Computed values

| Crystal | Space group | System | Theory | Remark | Result |
|---|---|---|---|---|---|
| MgPb2Sn2Se5 | Imm2, no. 44 | - | PBEsol | - | mean atomic volume 26.2 Å3/atom |
| Rh3Cu | R-3m | (11-20) surface, 13.3 Å film | BEEF-vdW | - | E_vac − E_F 4.84 eV |
| TiNiCu2 | P2_1/m, no. 11 | - | PBEsol | without LO-TO splitting | highest optical phonon frequency at Γ 288 cm-1 |
| HfZrTa4Al2C8 | P1, no. 1 | - | r2SCAN | - | volumetric mass density 10.60 g cm⁻³; average nearest-neighbor distance ⟨d_NN⟩ 2.201 angstrom; unit-cell edge length a 5.475 angstrom; lattice constant b 6.323 angstrom; lattice parameter c 6.329 angstrom; average nearest-neighbor distance around Hf (CN = 6) 2.256 angstrom |
| Sr2NiPdSe4 | C2/m, no. 12 | - | r2SCAN | - | volumetric mass density 5.369 g cm⁻³; average nearest-neighbor distance ⟨d_NN⟩ 2.568 angstrom; average nearest-neighbor distance around Pd (CN = 4) 2.473 angstrom; average nearest-neighbor distance around Ni (CN = 4) 2.373 angstrom |
| AuGaSe2 | I-42m, no. 121 | - | HISS | - | calculated band gap 2.42 eV |
| Pb4SSe2Te | R3m, no. 160 | antimony on the lead site (SbPb) (next to 3 Se and 3 Te), 1 out of 16 | r2SCAN | - | unit-cell edge length a 4.393 angstrom; lattice parameter c 43.05 angstrom; average nearest-neighbor distance at the 6-coordinate dopant site 3.086 angstrom; relative change in volume per atom -0.016 % |
| Ba2H3I | P-3m1, no. 164 | neutral missing barium atom (VBa), pure-element reservoirs, 24-atom supercell | PBEsol | - | defect formation enthalpy ΔH_f 3.44 eV |
| InGa2B2Sb5 | R3m, no. 160 | (11-20) slab, film 6.1 angstroms in thickness | PBEsol | - | DOS near E_F (about ±0.2 eV) 0.190 states/eV per atom |
| CdHg5O6 | P-1, no. 2 | - | HSE06+D3(BJ) | - | calculated band gap 1.72 eV |
| Ga3P2As | Cc | neutral As-on-P antisite (site 1 of 2), 36-atom cell, from the pure elements | r2SCAN | - | defect formation enthalpy ΔH_f 0.16 eV |
| Hg5S2Se3 | Cm | - | r2SCAN | - | mean atomic volume 28.2 Å3/atom |